| crystal | space group | case | functional | remark | result |
|---|---|---|---|---|---|
| tantalum nitride | P-6m2 | point defect Mg_{Ta} | optB86b-vdW on r2SCAN geometries | not checked against measurements | solution energy of Mg relative to bulk Mg and bulk Ta 2.37 eV |
| AlTi2C | P63/mmc | point defect Be_{i} | r2SCAN | not checked against measurements | dissolution energy of Be, referenced to bulk Be 0.32 eV |
| Al3Ru2 | I4/mmm | point defect S_{i}, ground-state configuration, S adjacent to 2 Al and 4 Ru, S2 gas as the S reservoir | RPBE on rescaled r2SCAN geometries | not checked against measurements | energy of solution ΔE_sol (ZPE not included) 1.74 eV; heat of solution with the ZPE correction calculated in r2SCAN 1.80 eV |
| niobium carbide | Fm-3m | point defect Mn_{Nb} | r2SCAN | not checked against measurements | solution energy of Mn relative to bulk Mn and bulk Nb 2.13 eV |
| purple plague | Fm-3m | point defect Ga_{Al}, Δμ_i ≤ 0 and vacancy E_f ≥ 0 as the only bounds on the rich limits, no limits from other compounds | r2SCAN | not checked against measurements | Ga impurity formation energy in the Au-rich limit, referenced to bulk Ga -0.32 eV; Ga impurity formation energy in the Al-rich limit, referenced to bulk Ga 0.40 eV |
| AlOs | Pm-3m | P bound to the Al vacancy, P coordination: 8 Os + 6 Al, incl. E_f of the Al vacancy, μ_P from P2(g), μ_Al from elemental Al | RPBE on rescaled r2SCAN geometries | not checked against measurements | energy of solution ΔE_sol (ZPE not included) -0.28 eV; heat of solution with the ZPE correction calculated in r2SCAN -0.26 eV |
| a-La2Si2O7 | - | one Ar atom, at the minimum-energy site of one simulation cell, centre 2.63 Å from the closest atom of the guest-free glass, closest contact Ar···O = 2.80 Å | rev-vdW-DF2 on r2SCAN+rVV10 geometries | not checked against measurements; a learned potential made the glass | solution energy (relative to the free gas, negative if bound) 0.25 eV |
| amorphous Y2Si2O7 | - | one Ar atom, at one cell's lowest site, centred 2.56 Å from the nearest atom of the undisturbed glass, closest contact Ar to O 2.74 Å | PBE0-D3(BJ) on r2SCAN+rVV10 geometries | not checked against measurements; a learned potential made the glass | solution energy (relative to the free gas, negative if bound) 0.36 eV |
| zirconium diboride | P6/mmm | point defect Au_{B} | optB86b-vdW on r2SCAN geometries | not checked against measurements; may not be converged with the cell's size | solution energy of Au relative to bulk Au and bulk B 4.85 eV |
| tantalum diboride | P6/mmm | Cl bound to the B vacancy, Cl 1-fold coordinated to B, vacancy creation included, Cl from HCl precursor giving off H2, B removed to its elemental phase | r2SCAN | not checked against measurements; the real crystal is probably full of vacancies, unlike this ideal one | energy of solution ΔE_sol (ZPE not included) 9.11 eV; ZPE-corrected solution energy 9.12 eV |
| NiSi | Pnma | Nb on Ni's site, rich limits set by the pure elements or spontaneous vacancies, ignoring other compounds | r2SCAN | not checked against measurements | Nb impurity formation energy in the Ni-rich limit, referenced to bulk Nb 1.93 eV; Nb impurity formation energy in the Si-rich limit, referenced to bulk Nb 0.98 eV |
| interstitial Bi in p-OSG (SiCOH), CH3/Si = 2/3 | - | charge state 0, averaged over the lowest-energy site in each cell | r2SCAN | not checked against measurements; the glass is a bond-switching model | heat of solution relative to bulk Bi 2.17 eV; incorporation energy relative to an isolated Bi atom -0.11 eV |
| Ta2N | P-31m | Mg on Ta's site | optB86b-vdW on r2SCAN geometries | not checked against measurements | solution energy of Mg relative to bulk Mg and bulk Ta 1.08 eV |
| single interstitial Ir atom in a-La2Hf2O7 | - | defect charge +2, E_F at mid-gap, mean over cells (lowest-energy site in each) | PBEsol on r2SCAN geometries | not checked against measurements; a learned potential made the glass; the glass settled further in some cells | heat of solution relative to bulk Ir 3.16 eV; incorporation energy relative to an isolated Ir atom -5.21 eV |
| an extra In atom in amorphous HfO2 | - | charge 0, mean over cells' lowest sites | PBEsol on r2SCAN geometries | not checked against measurements; a learned potential made the glass; charge or spin leaves the guest in some cells | heat of solution relative to bulk In 2.31 eV; incorporation energy relative to an isolated In atom -0.41 eV |
| W2C | P-31m | interstitial Sb | PBEsol on r2SCAN geometries | not checked against measurements; a lower, disordered structure isn't counted | dissolution energy of Sb, referenced to bulk Sb 8.22 eV |
| rhodium silicide | Pnma | point defect Zn_{Si}, Δμ_i ≤ 0 and vacancy E_f ≥ 0 as the only bounds on the rich limits, no limits from other compounds | r2SCAN | not checked against measurements | Zn impurity formation energy in the Rh-rich limit, referenced to bulk Zn -0.27 eV; Zn impurity formation energy in the Si-rich limit, referenced to bulk Zn 1.42 eV |
| AlSc | Pm-3m | point defect Mn_{Al} | PBEsol on r2SCAN geometries | not checked against measurements | solution energy of Mn relative to bulk Mn and bulk Al 0.83 eV |
| an extra Rh atom in borophosphosilicate glass with three B and two P to 14 Si | - | charge -1, Fermi level at mid-gap, mean over cells' lowest sites | HSE06 on r2SCAN geometries | not checked against measurements; the glass is a bond-switching model | incorporation energy relative to an isolated Rh atom -0.26 eV |
| single interstitial Ir atom in a-LaAlO3 | - | charge state 0, averaged over the lowest-energy site in each cell | r2SCAN+rVV10 on r2SCAN geometries | not checked against measurements; a learned potential made the glass | heat of solution relative to bulk Ir 3.41 eV; incorporation energy relative to an isolated Ir atom -4.16 eV |
| cubic scandium trialuminide (Al3Sc) | No. 221 | bismuth on the aluminum site, rich limits set by the pure elements or spontaneous vacancies, ignoring other compounds | r2SCAN | not checked against measurements | Bi impurity formation energy in the Al-rich limit, referenced to bulk Bi 1.78 eV; Bi impurity formation energy in the Sc-rich limit, referenced to bulk Bi 1.12 eV |
| tungsten carbide | P-6m2 | point defect Ga_{C} | optB86b-vdW on r2SCAN geometries | not checked against measurements | defect formation energy of dissolved Ga, carbon chemical potential from diamond, Ga from its bulk 5.82 eV |
| ZrSi2 | Cmcm | Mo on Zr's site, rich limits set by the pure elements or spontaneous vacancies, ignoring other compounds | r2SCAN | not checked against measurements | Mo impurity formation energy in the Zr-rich limit, referenced to bulk Mo 1.93 eV; Mo impurity formation energy in the Si-rich limit, referenced to bulk Mo 0.35 eV |
| single interstitial Zn atom in a-MgSiO3 | - | defect charge +2, E_F at mid-gap, mean over cells (lowest-energy site in each) | r2SCAN+rVV10 on r2SCAN geometries | not checked against measurements; a learned potential made the glass | heat of solution relative to bulk Zn -0.39 eV; incorporation energy relative to an isolated Zn atom -2.07 eV |